Simulation summary

According to r²SCAN + harmonic transition-state theory, a Si dangling bond (backed by two O and one Si) near the interface of SiO2 on Si(110) (1.4 Å into the amorphous SiO2 from interface 1, total charge 0, reaction: Si• + H2O → Si-OH + H) (remark: one path at one site in one model; the released atom ends up bonded, not free; an end point may not be fully relaxed; more than one step, with one saddle converged; only H's modes are counted; no tunnelling; not checked against measurements) has a kinetic isotope effect on the reverse rate, hydrogen over deuterium (at 125 °C) of 1.7 and a kinetic isotope effect on the reverse rate, hydrogen over deuterium (at 400 °C) of 1.5.

According to r²SCAN + harmonic transition-state theory, a regular Si-O bond near the interface of HfO2/SiO2 on Si0.75Ge0.25(001) strained to Si (0.5 Å into the amorphous SiO2 from interface 1, the upper (001) face of Si0.75Ge0.25 against SiO2, total charge 0, reaction: Si-O + NH3 → Si-NH2 + H-O) (remark: one path at one site in one model; the products have a lower arrangement; only H's modes are counted; no tunnelling; not checked against measurements) has a kinetic isotope effect on the reverse rate, hydrogen over deuterium (at 125 °C) of 3.0 and a kinetic isotope effect on the reverse rate, hydrogen over deuterium (at 400 °C) of 2.2.

At the r²SCAN + harmonic transition-state theory level, an O vacancy near the a-Al₂O₃/c-In₂O₃(001) (bixbyite) interface (2.4 Å into the bixbyite In2O3 from interface 1, total charge 0, reaction: the O vacancy + H2 → 2 H on its cations) (remark: one path at one site in one model; the products have a lower arrangement; only H's modes are counted; no tunnelling; not checked against measurements) shows a kinetic isotope effect on the reverse rate, hydrogen over deuterium (at 125 °C) of 2.2 and a kinetic isotope effect on the reverse rate, hydrogen over deuterium (at 400 °C) of 1.7.

According to r²SCAN + harmonic transition-state theory, a Si dangling bond (backed by two Si and one Ge, a centre of the Pb family) near the interface of SiO₂ on pseudomorphic Si₀.₇₅Ge₀.₂₅(001) with the in-plane lattice constant of Si (0.9 Å into the Si0.75Ge0.25 from interface 1, total charge 0, reaction: Si-H + H2O → Si-OH + H2) (remark: one path at one site in one model; an end point may not be fully relaxed; only H's modes are counted; no tunnelling; not checked against measurements) has a kinetic isotope effect on the reverse rate, hydrogen over deuterium (at 125 °C) of 2.2 and a kinetic isotope effect on the reverse rate, hydrogen over deuterium (at 400 °C) of 2.1.

According to r²SCAN + harmonic transition-state theory, host O atom near the interface of a-Al₂O₃ on a-InGaZn₄O₇ (3.0 Å into the amorphous Al2O3 from interface 2, total charge +1, reaction: O-H → H on another O, sought towards the channel's middle) (remark: one path at one site in one model; only H's modes are counted; no tunnelling; not checked against measurements) has a kinetic isotope effect on the reverse rate, hydrogen over deuterium (at 125 °C) of 3.7 and a kinetic isotope effect on the reverse rate, hydrogen over deuterium (at 400 °C) of 2.4.

At the r²SCAN + harmonic transition-state theory level, oxygen vacancy near the interface of silicon (001) with Si₄O₅N₂ (4.7 Å into the amorphous Si4O5N2 from interface 1, total charge +1, reaction: among the atoms of Si-H-Si, a step that breaks Si-H and forms N-H) (remark: one path at one site in one model; a more direct path may be much lower; the products have a lower arrangement; only H's modes are counted; no tunnelling; not checked against measurements) shows a kinetic isotope effect on the reverse rate, hydrogen over deuterium (at 125 °C) of 4.8 and a kinetic isotope effect on the reverse rate, hydrogen over deuterium (at 400 °C) of 2.6.

At the r²SCAN + harmonic transition-state theory level, near-interface V_O, monoclinic HfO₂(001) on amorphous SiO₂ (2.2 Å into the amorphous SiO2 from interface 1, total charge +1, reaction: among the atoms of Si-H-Si, a step that breaks Hf-O, Hf-O, Si-O, Si-O and Si-H and forms Si-Si and O-H) (remark: one path at one site in one model; a more direct path may be much lower; may include a change elsewhere in the stack; the products have a lower arrangement; only H's modes are counted; no tunnelling; not checked against measurements) shows a kinetic isotope effect on the reverse rate, hydrogen over deuterium (at 125 °C) of 3.8 and a kinetic isotope effect on the reverse rate, hydrogen over deuterium (at 400 °C) of 2.4.